We ran RPBE//rev-vdW-DF2 on SiH4* → SiH3* + H* on Si-terminated PtSi(011) (b < a < c) with 15.8 Si nm⁻² preadsorbed (1.58 nm² cell) (remark: the search may have missed a lower arrangement of the layer; the reactant is unbound in this method, so this means little) and found that its energy barrier for the surface reaction from the adsorbed initial state is 0.62 eV.

We ran RPBE//rev-vdW-DF2 on the reaction RhCl3* + H* → RhCl2* + HCl* on Rh(111) precovered with 11.9 H per nm² (1.01 nm² cell) (remark: the barrier may be too high, as the path starts above the reactants' lowest state; the barrier may be too low, as DFT didn't follow the whole path; DFT didn't follow the whole path) and found that its transition-state energy relative to the separately adsorbed reactants is 1.44 eV.

We ran TASK on r2SCAN geometries on anatase TiO2:Sn (I41/amd) with Sn_Ti on 3.12% of Ti sites, 9.1×10²⁰ cm⁻³ (periodic array of neutral dopants, at the undoped r2SCAN lattice, no spin-orbit coupling) (remark: not checked against measurements) and found that its impurity potential seen by electrons 0.12 eV from E_C at a crystal momentum transfer of 0.66 Å⁻¹ (rms matrix element × V_cell) is 61 eV Å³.

We ran rev-vdW-DF2 on the Al(CH3)3* → Al(CH3)2* + CH3* step on a mixed Al/Sc-terminated Al3Sc(111) slab carrying 4.3 co-adsorbed N(CH3)2 per nm² (1.16 nm² cell) (remark: this method missed its lab check on clean surfaces' barriers; the saddle has no imaginary mode on a rigid slab; the layer rearranges into a higher form than its reference, and a lower one may exist; the barrier may be too low, as DFT didn't follow the whole path) and found that its transition-state energy relative to the separately adsorbed products is 1.34 eV and its E_TS relative to the gas-phase reactant is 0.36 eV.

When an In atom (bonded to 5 O; 3.89 Å from the defect) at an O vacancy with one H 3.8 Å away (charge -1; as H on metal; the missing O was bonded to 1 Ga and 2 Zn; the metals nearest to the vacant site are In at 1.6 Å, In at 1.8 Å, Zn at 1.9 Å, Zn at 3.5 Å and In at 3.6 Å) in amorphous oxide with a metal composition of In:Ga:Zn = 5:1:3 is calculated with DFT (r2SCAN) (remark: such values missed their lab check, which had only other elements; a learned potential made the glass; it may ionize in a larger cell; metals trap two of the electrons, and in HSE06 such forms are almost never as stable as charge +1), the nuclear quadrupole interaction constant C_Q(¹¹⁵In) is -190 MHz and the asymmetry parameter of the nuclear quadrupole interaction is 0.71.

We ran DFT (r2SCAN) on a Re dopant on an Al site (Re_Al) in monoclinic YAl3N4 (Cm) (an ordered alloy, on the 2a site with 4 N neighbours at a mean 1.96 Å) and found that its Bader charge on Re for defect charge state q = +4 is 2.28 e, its Bader charge on Re for defect charge state q = +3 is 2.03 e, its Bader charge on Re for defect charge state q = +2 is 1.78 e, its Bader charge on Re for defect charge state q = +1 is 1.48 e, its Bader charge on Re for defect charge state q = 0 is 1.06 e and its Bader charge on Re for defect charge state q = -1 is 0.69 e.

When an ordered monolayer of the thiol C6H5F9S (R-SH → RS* + H*, R = 1H,1H,2H,2H-perfluorohexyl, H* on a surface anion) on bare GaN(10-10) surface (2.03 molecules per nm², 1 per cell) is calculated with rev-vdW-DF2 (remark: this kind of calculation missed its lab check; such changes were mostly too negative), the Φ_coated − Φ_uncoated (step in E_vac at zero band bending) is 0.62 eV.

When a surface Hf atom (bonded to 6 O, and to O of the adsorbate; 1.6 Å below the adsorbate-free surface's top heavy atom; one of 2 alike) beside the adsorbed product of the step O-Si(OEt)3* + H2O → O-Si(OH)(OEt)2* + EtOH (earlier: Si(OEt)4 binds at O-H and loses OEt as EtOH) on hydroxylated (-111) face of monoclinic-phase HfO2 bearing 2.3 terminal and 2.3 bridging OH groups per square nanometer (coverage 0.76 per nm²) is calculated with r2SCAN+rVV10 (remark: the product may have lower forms), the d_min(Hf–O) is 2.03 Å, the longest Hf–O bond length is 2.22 Å and the length of the Hf-O bond to the adsorbed species is 2.19 Å.

When the reaction O-H* + GaMe3 → O-GaMe2* + CH4 (first ligand exchange) on hydroxylated α-Al2O3(0001), with 5.1 terminal OH and 5.1 bridging OH per nm² (1.37 nm² cell) is calculated with r2SCAN+rVV10, the saddle-point distance R(H···C) of the bond formed in the reaction is 1.44 Å, the saddle-point distance R(Ga···O) of the bond formed in the reaction is 2.07 Å, the TS bond length of the scissile O-H bond is 1.26 Å, the TS bond length of the scissile Ga-C bond is 2.14 Å and the lower limit on ν_i of the TS imaginary mode is 1219 cm^-1.

When the reaction Ni(EtCp)2* + O* → Ni(EtCp)* + cyclo[C(CH2CH3)(O)CHCHCHCH]* on Ni(111) is calculated with optB88-vdW//rev-vdW-DF2 (remark: this method puts whole depositions too far uphill), the reaction energy with each species adsorbed separately is -0.77 eV.

We ran PBEsol ΔSCF on r2SCAN+rVV10 geometries on an I atom (bonded to Si of the surface) of reacted TiI4 (split into I2Ti (on Ni and Si), I (on Si) and I (on Ni)) on clean (010) face of orthorhombic NiSi (Pnma, shortest axis b) (coverage 0.89 per nm²) (remark: not checked against measurements; the thin slab distorts; the surface is metastable, as it has a lower form; other products may be lower) and found that its core-level I 3d5/2 binding-energy shift (relative to I bonded to Ti in gaseous titanium tetraiodide, after adding the adsorbate-free surface's work function) is -2.15 eV.

We ran DFT (r2SCAN) on oxygen interstitial close to the amorphous HfO2/amorphous InGa3Zn2O8 interface (3.4 Å into the amorphous HfO2 from interface 2, bonded to 2 Hf + 1 O at charge +2, bonded to 3 Hf at charge -2, Fermi level at the VBM of amorphous InGa3Zn2O8, against O2 molecules) (remark: one site in one model; includes a wider rearrangement of the stack; not converged with the cell's size; not checked against measurements) and found that its E_f (q = +1) is 0.37 eV.

When a Zn atom (bonded to 4 O; 3.85 Å from the defect) at an O vacancy (charge 0; the missing O was bonded to 2 In and 1 Zn; nearest metals In at 2.0 Å, In at 2.1 Å, Zn at 2.6 Å, Zn at 2.8 Å and Zn at 3.4 Å) in amorphous In-Zn oxide (In:Zn = 1:3) is calculated with DFT (r2SCAN) (remark: such values missed their lab check; a learned potential made the glass; it may ionize in a larger cell), the QCC C_Q for Zn-67 is -16.4 MHz and the asymmetry parameter of the nuclear quadrupole interaction is 0.45.

When a Ru interstitial defect (Ru_i) in monoclinic BiSbTe3 (P2/m) (an ordered alloy) is calculated with G0W0@r2SCAN + r2SCAN+rVV10 relaxation energies (remark: an unsure finite-size correction; a lower state may be missing; spin-orbit coupling matters here, and is left out; less sure for a partly filled d or f shell; a charge may not be stable; not converged with the cell's size; not checked against measurements), the (+2/+1) defect level above the top of the valence band is 0.32 eV.

When gaseous SnH3(NMe2) (name: (dimethylamido)trihydridotin) is calculated with binary-encounter-Bethe (BEB) theory on G0W0 levels//ωB97X-D3(BJ) (remark: not checked against measurements), the peak position of the electron-impact ionization cross section is 67 eV.

We ran r2SCAN+rVV10//rev-vdW-DF2 on SiCl4 on Si-terminated tetragonal WSi2(112) with 2.4 preadsorbed O atoms per nm² (1.24 nm² cell) (remark: the same calculation in rev-vdW-DF2 missed its lab check on clean surfaces; the layer rearranges into a lower form than its reference) and found that its ΔE_ads (negative for stable adsorption) is -0.47 eV and its shift in adsorption energy vs. the clean surface (positive if weaker) is -0.04 eV.